| Formula | Case | Theory | Remark | Biaxial strain coefficient of the formation energy, (001) plane, tensile strain positive, charge state q = 0 [meV/%] | Lowest slope of formation energy vs. tensile strain among defect orientations, uniaxial stress along [100], charge 0 [meV/%] | Rate of change of the formation energy with uniaxial-stress tensile strain along [100], q = 0, highest value over orientations [meV/%] |
|---|---|---|---|---|---|---|
| alpha-quartz silica | complex formed by C substituting for Si and a K interstitial defect, lowest-energy configuration for each charge state | DFT-HSE06 | the supercell may bias an open shell's anisotropy; not checked against measurements | -146 | -78 | -57 |